Computed values

Al$_5$BO$_9$ (space group Cmc2$_1$, #36), neutral O vacancy (V$_{O}$), Wyck. 8b, frac. coords. 0.24 0.19 0.48, O-rich environment by DFT-r2SCAN -> energy of formation 6.70 eV
BaMn$_2$P$_2$(101) slab (space group I4/mmm, #139), top layer half a layer of Ba, then Mn by DFT-r2SCAN -> E$_{surf}$ 0.98 J m-2
Gd$_2$Ge$_2$O$_7$ (gadolinium digermanate) (space group C2/m, #12) by DFT-r2SCAN -> d$_{NN}$(Ge–O) 1.74 Å, d$_{NN}$(Gd–O) 2.28 Å
LiMo$_4$Nd$_2$O$_{16}$Tl (space group C2/c, #15), excess electron self-trapped as a small polaron by DFT-r2SCAN -> trapping energy E$_{trap}$ 0.88 eV, level depth from the CBM (E$_{CBM}$ − E) 1.95 eV, distortion energy E$_{dist}$ 1.07 eV, barrier height for site-to-site hopping 0.33 eV
Rb2U2O7 (space group P21/c), (100) surface, ending in Rb over O, from the bulk band edges by DFT-HSE06 -> electron affinity χ 0.40 eV
zinc-blende ZnSe (space group F$\bar{4}$3m, #216), vacancy–H defect pair (V$_{Zn}$–H$_{i}$) by DFT-HSE06 (remark: the host may rearrange around v_Zn–H_i(+1)) -> net spin magnetic moment m$_s$ at defect charge +1 0 Bohr magnetons
alpha-tellurium(IV) oxide (space group P4$_1$2$_1$2, #92), neutral O vacancy (V$_{O}$), O-rich by DFT-r2SCAN -> formation energy without structural relaxation 3.07 eV, ΔM$_{net}$ 0.0 Bohr magnetons
Ca(SCN)$_2$ (calcium thiocyanate) (space group C2/c, #15), Eu substitutional on Ca (Eu$_{Ca}$) by r2SCAN with HSE06 band edges -> zero-phonon line (ZPL) for electron capture at q = +1 3.46 eV, relaxation energy E$_{rel}$ (electron capture, initial charge +1) 0.39 eV, mean energy of the phonons coupled to electron capture by a center of charge +1 63 meV, Huang–Rhys factor (lower bound) for electron capture in the +1 charge state 6.3, classical energy barrier to non-radiative electron capture by the defect in charge state +1 6.00 eV, luminescence band maximum for radiative capture of an electron by the defect with charge +1 3.07 eV
H$_7$LiMg$_2$Ru (space group P6$_3$/mmc, #194), Sc substitutional on Mg (Sc$_{Mg}$) by r2SCAN with HSE06 band edges -> N$_{unpaired}$ (q = +1) 0.00, N$_{unpaired}$ (q = 0) 1
Mn$_2$O$_5$Sr$_2$(110) slab (space group Pbam, #55), top layer MnO, then Sr, from the bulk band edges by DFT-HSE06 -> IP 5.00 eV
AuNb$_2$Sn(101) slab (space group I4/mmm, #139), top layer half a layer of Sn, then Nb by DFT-r2SCAN -> E$_{vac}$ − E$_F$ 4.13 eV
wadsleyite (dimagnesium silicate), F substitutional on O (F$_{O}$), on the 4e position, fractional coordinates 0, 0.25, 0.78 by r2SCAN with HSE06 band edges -> (0/+1) charge transition level below the CBM 0.09 eV
KNaTe (space group Pnma), Te vacancy by r2SCAN+rVV10 with HSE06 band edges (remark: further charges may be stable) -> zero-phonon line (ZPL) for electron capture at q = +2 1.84 eV, relaxation energy E$_{rel}$ (electron capture, initial charge +2) 0.57 eV, mean energy of the phonons coupled to electron capture by a center of charge +2 16 meV, Huang–Rhys factor (lower bound) for electron capture in the +2 charge state 35.5, classical energy barrier to non-radiative electron capture by the defect in charge state +2 0.71 eV, luminescence band maximum for radiative capture of an electron by the defect with charge +2 1.27 eV
FeAl$_3$ (iron trialuminide) (space group P4$_2$/mnm, #136), H interstitial (H$_{i}$) by r2SCAN with HSE06 band edges -> (-1/+1) charge transition level above the VBM 0.50 eV, (-1/+1) charge transition level below the CBM 0.16 eV
KRaGdWO6 (space group F-43m), O migration by the interstitial mechanism, charge: -2, path: the easiest that leads in all three directions by r2SCAN on a learned potential's paths -> energy barrier for 3D migration 1.26 eV
monoclinic zirconium oxide (space group P2$_1$/c, #14), Hf–Mg defect pair (Hf$_{Zr}$–Mg$_{Zr}$) by DFT-r2SCAN -> relative energy of the most stable configuration found at 4.56 Å separation (q = -2, closest pair set to zero) 0.00 eV